First-principles data

| compound | symmetry | method | remark | net magnetic moment μ [μB per atom] |
|---|---|---|---|---|
| NiBaF<sub>4</sub> | Cmc2<sub>1</sub> | r2SCAN+D3 | in its own antiferromagnetic order | 0.0 |